Simulation summary

With r2SCAN+rVV10, we obtain for the Ga₂Te₅ (100) [I4/m]/TlSbTe₂ (0001) [R-3m] interface a separation work of 0.36 J/m2, a shortest interfacial contact distance of 3.24 Å and an interface dipole barrier of 0.62 eV.
Calculations on the Nb₂C (201) [Pnma]/TiB (101) [Pnma] interface with r2SCAN+rVV10 yield a separation work of 6.66 J/m2, a shortest interfacial contact distance of 2.08 Å and a contact potential difference Φ(Nb₂C) − Φ(TiB) of 0.68 eV.
Calculations on the interface between Au (001) and Re-terminated ReB₂ (0001) with r2SCAN+rVV10 yield an ideal work of separation (W_sep) of 3.69 J/m2, a min(W_sep, 2γ_metal) of 2.79 J/m2, a Young contact angle θY of 0 ° and a separation between the metal and substrate slabs of 2.24 Å.
Calculations on the Cu₂WS₄ (001) [I-42m]/RuS₂ (100) [Pa-3] interface with r2SCAN+rVV10 yield a separation work of 0.93 J/m2, a shortest interfacial contact distance of 2.45 Å and an interface dipole barrier of -0.09 eV.
With r2SCAN+rVV10, we obtain for the GeS (001) [Pnma]/TeO₃ (01-12) [R-3c] interface a separation work of 1.73 J/m2, a shortest interfacial contact distance of 1.78 Å and an interface dipole barrier of -4.22 eV.
Calculations on the Lu₂O₃ (100) [Ia-3]/SrO (100) [Fm-3m] interface with r2SCAN+rVV10 yield a separation work of 1.36 J/m2, a shortest interfacial contact distance of 2.06 Å and an interface dipole barrier of 0.06 eV.
Calculations on the LaPd₃ (100) [Pm-3m]/GdSb (100) [Fm-3m] interface with r2SCAN+rVV10 yield a separation work of 2.23 J/m2, a shortest interfacial contact distance of 2.58 Å and a contact potential difference Φ(LaPd₃) − Φ(GdSb) of 0.66 eV.
With r2SCAN+rVV10, we obtain for the interface between Al₃Sc (111) and V-terminated VB₂ (0001) an ideal work of separation (W_sep) of 4.02 J/m2, a min(W_sep, 2γ_metal) of 3.00 J/m2, a Young contact angle θY of 0 ° and a separation between the metal and substrate slabs of 2.17 Å.
With r2SCAN+rVV10, we obtain for the ZnP₂ (001) [P4₃2₁2]/CdO (100) [Fm-3m] interface a separation work of 0.77 J/m2, a shortest interfacial contact distance of 2.02 Å and an interface dipole barrier of 0.75 eV.
With r2SCAN+rVV10, we obtain for the MgAl₂O₄ (110) [Fd-3m]/Bi₂Al₄O₉ (100) [Pbam] interface a separation work of 1.29 J/m2, a shortest interfacial contact distance of 1.76 Å and an interface dipole barrier of 0.84 eV.
Calculations on the interface between Na (110) and graphite-structured C (0001) with r2SCAN+rVV10 (remark: this method failed its lab check) yield an ideal work of separation (W_sep) of 0.41 J/m2, a min(W_sep, 2γ_metal) of 0.41 J/m2 and a Young contact angle θY of 56 °.
With r2SCAN+rVV10, we obtain for the ZrO₂ (100) [P4₂/nmc]/BeSiN₂ (010) [Pna2₁] interface a separation work of 2.24 J/m2, a shortest interfacial contact distance of 1.64 Å and an interface dipole barrier of -1.81 eV.
Calculations on the interface between Au (111) and Ti-terminated PbTiO₃ (100) with r2SCAN+rVV10 (remark: this method failed a lab check: a work of adhesion's change between two substrates) yield an ideal work of separation (W_sep) of 0.81 J/m2, a min(W_sep, 2γ_metal) of 0.81 J/m2 and a Young contact angle θY of 110 °.
With r2SCAN+rVV10, we obtain for the ScVO₄ (101) [I4₁/amd]/AlGaAs₂ (112) [P-4m2] [zincblende (110)] interface a separation work of 0.65 J/m2, a shortest interfacial contact distance of 1.83 Å and an interface dipole barrier of -0.93 eV.
Calculations on the interface between Tl (0001) and PtCoO₂ (11−20) with r2SCAN+rVV10 yield an ideal work of separation (W_sep) of 1.51 J/m2, a min(W_sep, 2γ_metal) of 0.94 J/m2, a Young contact angle θY of 0 ° and a separation between the metal and substrate slabs of 2.02 Å.
Calculations on the Bi₂Al₄O₉ (001) [Pbam]/PbTiO₃ (100) [P4mm] interface with r2SCAN+rVV10 yield a separation work of 0.95 J/m2, a shortest interfacial contact distance of 1.97 Å and an interface dipole barrier of -0.31 eV.